First-principles data

Q: What does DFT (r2SCAN) give for In3Al8BiP12 in P1?
A: The mass per unit volume is 3.51 g/cc, the energy relative to competing phases is 60 meV per atom and the cohesive energy (E_coh) is 3.82 eV/atom.

Q: What does DFT (r2SCAN) give for double perovskite Sr2LaBiO6?
A: The static dielectric constant κ is 21.

Task: estimate the hybrid DFT (HSE06) result for LiU3O8 in Amm2.
Answer: heat of formation -3.4 eV/atom

Q: What does DFT (r2SCAN) give for NiOs2Al3 in Cmmm?
A: The mean atomic volume is 13 Å3/atom.

Task: estimate the the study of adsorption in HSE06 (starting from r2SCAN+rVV10's structures) result for the (112) surface of CdZnTe2 in P-4m2.
Answer: E_ads of CO (HSE06) -0.16 eV

Q: What does the study of a molecule's splitting in DFT (r2SCAN, on a path from the gas that only a learned potential relaxed) give for the (0001) surface of Ti3SnC2 MAX phase in P63/mmc (remark: on the Ti side of (0001))?
A: The r2SCAN H2O(g) dissociative chemisorption barrier is 0.00 eV.

Task: estimate the DFT (r2SCAN) result for the (001) surface plane of tetragonal Mn3Ge.
Answer: specific surface energy 1.5 J m-2

Q: What does DFT (r2SCAN) give for cubic Gd2O3 (remark: the magnetic order is undecided)?
A: The maximum local magnetic moment is 6.86 μ_B, the magnetisation μ0M is 0.00 T and the ferromagnetic stabilization energy relative to the lowest competing magnetic order is -5 meV per magnetic atom.

Q: What does DFT (r2SCAN) give for Ta2Pd5Pt5 in C2/m?
A: The incompressibility is 235 GPa.

Q: What does DFT (r2SCAN) give for the (10-10) surface plane of Ir2In3 in P-3m1?
A: The specific surface energy is 1.2 J m-2.

Q: What does hybrid DFT (HSE06) give for BiInTe3 in P21/m?
A: The theoretical bandgap energy is 0.7 eV.

Task: estimate the r2SCAN+rVV10 result for HoInTe2 in R-3m.
Answer: mass per unit volume 6.72 g/cc and energy relative to competing phases 20 meV per atom

Task: estimate the r2SCAN+rVV10 result for ThCr2Si2-type SrPd2Sb2 in I4/mmm.
Answer: net magnetization 0.0 Bohr magnetons per atom

Task: estimate the r2SCAN0 result for Sr23CuHf4O32 in Cm.
Answer: heat of formation -3.1 eV/atom

Q: What does hybrid DFT (HSE06) give for Ba7MnNb4V4O24 in C2?
A: The mean atomic volume is 13 Å3/atom.

Task: estimate the the study of adsorption in HSE06+D4 (starting from r2SCAN's structures) result for the (110) surface plane of Ba2SrB18 in P4/mmm.
Answer: ΔE_O* (HSE06+D4) -2.35 eV, ΔE_S* (HSE06+D4) -3.20 eV and HSE06-D4 adsorption energy of O relative to that of S 0.857 eV